Calculated properties

* HfSiO₄ (hafnium(IV) silicate) [I4₁/amd], N–Ti complex (NO–TiHf), energetically preferred configuration in each charge state: DD-r2SCAN (remark: not checked against measurements) transition level above valence band (0/-1) 3.10 eV, pressure coefficient of the transition level's height above the valence band (0/-1) 12 meV/GPa, pressure coefficient of the transition level's depth below the conduction band (0/-1) 13 meV/GPa
* cubic aluminium arsenide, O dopant on an As site (OAs), N↑ − N↓ equivalent to 1 μB at q = 0 and 0 μB at q = -1: HISS (remark: this method missed its lab check) transition level above valence band (0/-1) 1.75 eV, transition level below conduction band (0/-1) 0.63 eV
* tetragonal perovskite barium metatitanate, Pt dopant on a Ti site (PtTi): DD-RSH-CAM (remark: the perfect host is probably unstable at 0 K; spin-orbit coupling matters here, and is left out; less sure for a partly filled d or f shell) transition level above valence band (+1/0) 1.04 eV, transition level below conduction band (+1/0) 3.28 eV
* an adatom of Ca on free-standing monolayer 2H-WSe2: rev-vdW-DF2 (remark: such values missed their lab check) transition level above valence band (+2/+1) -0.12 eV, transition level below conduction band (+2/+1) 1.72 eV, transition level relative to the vacuum level (+2/+1) -5.43 eV, transition level above valence band (+1/0) 0.98 eV, transition level below conduction band (+1/0) 0.62 eV, transition level relative to the vacuum level (+1/0) -4.33 eV
* interstitially incorporated Co in amorphous TeO₂, lowest-energy site per supercell, averaged over supercells: r2SCAN (remark: not checked against measurements; a learned potential made the glass; charge or spin leaves the guest in some cells) transition level above valence band (0/-1) 2.44 eV
* HfZrO4 [Pc], Ti on Hf's site, net spin 1 μB at charge -1 and 2 μB at charge -2: HISS (remark: this method missed its lab check) transition level above valence band (-1/-2) 5.65 eV, transition level below conduction band (-1/-2) 0.84 eV
* beta-Si3N4 [P63/m], Hf on Si's site next to Mg on Si's site, net spin 0 μB at charge 0 and 1 μB at charge -1: HSE06 transition level above valence band (0/-1) 0.90 eV, transition level below conduction band (0/-1) 4.87 eV
* m-hafnium(IV) oxide, N–N complex (NO–NO), first O site 3-coordinate by Hf, mean 2.08 Å, second O site 3-coordinate by Hf, mean 2.08 Å, spin-only moments 1 μB (charge +3) and 2 μB (charge +2), charge +3 in a higher-lying local minimum: r2SCAN (remark: it has rearranged away from the named sites; the spin is unsure; this method missed its lab check) transition level above valence band (+3/+2) 1.18 eV, transition level below conduction band (+3/+2) 3.41 eV
* rutile titanium(IV) oxide, Re dopant on a Ti site (ReTi), total spin moment of 2 μB in the +1 charge state and 3 μB in the 0 charge state, with a metastable structure in the +1 charge state: HISS (remark: depends on the cell's size; this method missed its lab check) transition level above valence band (+1/0) 2.68 eV, transition level below conduction band (+1/0) 1.47 eV
* α-quartz silicon(IV) oxide [P3₂21], Ge–vacancy complex (GeSi–VO), N↑ − N↓ equivalent to 0 μB at q = +2 and 1 μB at q = +1: HSE06 (remark: one charge is never the lowest (negative U); an unsure charge correction) transition level above valence band (+2/+1) 2.28 eV, transition level below conduction band (+2/+1) 5.54 eV
* beta-carborundum, Co dopant on a Si site (CoSi), N↑ − N↓ equivalent to 0 μB at q = +1 and 1 μB at q = 0: HISS (remark: this method missed its lab check) transition level above valence band (+1/0) 0.98 eV, transition level below conduction band (+1/0) 1.77 eV
* C-type yttrium sesquioxide, Co dopant on an Y site (CoY), 6-fold O-coordinated Y site, mean distance 2.28 Å, total magnetic moment 4 μB for q = 0 and 3 μB for q = -1: HISS (remark: this method missed its lab check) transition level above valence band (0/-1) 2.32 eV, transition level below conduction band (0/-1) 4.10 eV
* CuAu-I ordered InGaAs2 [P-4m2], Pd on Ga's site, net spin 1 μB at charge 0 and 0 μB at charge -1: DD-r2SCAN transition level above valence band (0/-1) 0.44 eV, transition level below conduction band (0/-1) 0.22 eV
* interstitially incorporated Sn in amorphous LaAlO₃, lowest-energy site per supercell, averaged over supercells: HSE06 on r2SCAN geometries (remark: not checked against measurements; a learned potential made the glass) transition level above valence band (+4/+2) 2.32 eV, transition level above valence band (+2/+1) 3.54 eV, transition level above valence band (+1/0) 3.63 eV
* Al₄Sb₃As [P-43m], Au dopant on an Al site (AuAl), atomically ordered alloy: DD-RSH-CAM (remark: spin-orbit coupling matters here, and is left out; less sure for a partly filled d or f shell) transition level above valence band (0/-1) 0.46 eV, transition level below conduction band (0/-1) 1.01 eV, transition level above valence band (-1/-2) 0.91 eV, transition level below conduction band (-1/-2) 0.56 eV
* ferroelectric LiNbO3 [R3c], Fe on Nb's site: r2SCAN with HSE06 band edges (remark: less sure for a partly filled d or f shell; an unsure finite-size correction; the host's gap is unsure; this method missed its lab check) transition level above valence band (+6/+4) 0.98 eV, transition level below conduction band (+6/+4) 4.05 eV